| crystal | space group | system | method | remark | anisotropic component (A∥ − A_iso)/2 of the ⁹¹Zr hyperfine tensor [MHz] |
|---|---|---|---|---|---|
| HfZrO4 | Pc | Al on Hf's site next to Al on Zr's site, polar orthorhombic phase, Hf and Zr in alternate (001) planes, charge -1, spin 1/2, about C1 symmetry, nucleus: Zr with 7 O at 2.01 to 2.40 Å, 2.4 Å from the atom with the most spin | PBEsol on HSE06 geometries | this charge is never the stable one; the isotropic part lacks core polarization | -0.47 |
| monoclinic zirconia | P21/c | Sr_Zr-Nb_Zr complex, charge -2, spin 1/2, about C1 symmetry, nucleus: Zr with 7 O at 2.06 to 2.27 Å, 3.41 Å from the atom with the most spin | PBEsol on HSE06 geometries | hardly checked against measurements for such a metal; the isotropic part lacks core polarization | -0.60 |